Computed values

When N2H4 adsorbed on hydroxylated m-HfO2(001), 7.6 bridging OH nm⁻² (not dissociated, surface concentration 0.95E14 cm-2) is calculated with RPBE-D3//r²SCAN+rVV10 (remark: not checked against measurements), the adsorption energy (negative if bound) is -1.12 eV.

When CH3CH2I on CH2CHCH2-precovered Ru(0001) (2.9 CH2CHCH2/nm²) (cell cross-section 1.02 nm^2) is calculated with RPBE//rev-vdW-DF2 (remark: the same calculation in rev-vdW-DF2 missed its lab check on clean surfaces), the adsorption energy E_ads (negative = bound) is 0.11 eV and the ΔE_ads relative to the clean surface (positive = weaker adsorption) is 0.56 eV.

We ran optB88-vdW//rev-vdW-DF2 on CH3C(CH2)NH2 adsorbed on Al-terminated NiAl(100) (remark: the same calculation in rev-vdW-DF2 missed its lab check) and found that its adsorption energy E_ads (negative = bound) is -2.64 eV and its formation energy w.r.t. CH4(g) + NH3(g) + H2(g) is 0.57 eV.

We ran HSE06-D3//r²SCAN+rVV10 on ClF3 adsorbed on fluorinated rutile SnO2(110) with 4.7 terminal and 4.7 bridging F per nm² (not dissociated, surface concentration 0.78E14 cm-2) (remark: not checked against measurements; depends on the slab's thickness) and found that its adsorption energy (negative if bound) is -0.30 eV.

When AlMe2(OiPr) adsorbed on 4H-SiC(0001), with one H on each top Si atom (not dissociated, surface concentration 1.02E14 cm-2) is calculated with RPBE-D3//r²SCAN+rVV10 (remark: not checked against measurements; counts from the monomer, though the vapour can be largely dimers), the adsorption energy (negative if bound) is -0.50 eV.

We ran optB88-vdW//rev-vdW-DF2 on HI adsorbed on Al/Rh-terminated RhAl(110) precovered with 4.9 I per nm² (1.01 nm² cell) (remark: the same calculation in rev-vdW-DF2 missed its lab check on clean surfaces; an adsorbed state may be short-lived) and found that its adsorption energy E_ads (negative = bound) is -0.36 eV.

When SiF3I adsorbed on Co/Si-terminated CoSi2(110) is calculated with rev-vdW-DF2 (remark: this method missed its lab check), the adsorption energy E_ads (negative = bound) is -0.50 eV and the ΔEf [HF(g)/SiH4(g)/HI(g)/H2(g) reference] is -4.93 eV.

When AlI3 adsorbed on Al/Cu-terminated η2-CuAl (001) (b < c < a axis convention) is calculated with r²SCAN+rVV10//rev-vdW-DF2 (remark: the same calculation in rev-vdW-DF2 missed its lab check), the adsorption energy E_ads (negative = bound) is -2.61 eV and the formation energy relative to Al(s), HI(g) and H2(g) is -5.45 eV.

When cyclo[CH(CH2CH3)CH2CH2CH2CH2] adsorbed on Al/Ru-terminated RuAl(110) is calculated with rev-vdW-DF2 (remark: this method missed its lab check), the adsorption energy E_ads (negative = bound) is -1.00 eV and the formation energy ΔEf with respect to gaseous CH4 and H2 is 3.63 eV.

When H2(ads) on Rh(211) at a preadsorbed hfac coverage of 2.2 nm⁻² (1.78 nm² cell, hfac: hexafluoroacetylacetonate) is calculated with rev-vdW-DF2 (remark: this method missed its lab check on clean surfaces; it may split as it lands; the search may have missed a lower arrangement of the layer), the adsorption energy E_ads (negative = bound) is -0.32 eV.

When O2 on α-cristobalite SiO2(101) with 4.9 Cl/nm² (not dissociated, surface concentration 0.61E14 cm-2) is calculated with r²SCAN+rVV10 (remark: not checked against measurements), the adsorption energy (negative if bound) is -0.14 eV.

We ran rev-vdW-DF2//r²SCAN+rVV10 on MeOH adsorbed on GaAs(100)-(2×2), ending in As dimers with one H each (not dissociated, surface concentration 0.78E14 cm-2) (remark: not checked against measurements) and found that its adsorption energy (negative if bound) is -0.35 eV.